Simulation summary

amorphous LaAlO<sub>3</sub> network, reaction La-O + NH3 → La-NH2 + H-O of one molecule with one La-O bond, at one 2.37 Å bond picked for a low product, with the attacked La bonded to 6 O, and the leaving O to 4 La at angles of 96°, 115° and 138° to the bond, before the molecule comes by r²SCAN+rVV10 (remark: a learned potential made the glass) => net charge on the attacked La by Bader partitioning 2.11 e, leaving O Bader charge -1.38 e